Substitutional gold in germanium (Ge) was studied in r2SCAN meta-GGA, where its nearest-neighbour Au–Ge distance, charge state +1 equals 2.44 Å, its Au dopant offset from the lattice site at q = +1 equals 0.13 Å, its nearest-neighbour Au–Ge distance, charge state 0 equals 2.42 Å and its Au dopant offset from the lattice site at q = 0 equals 0.11 Å.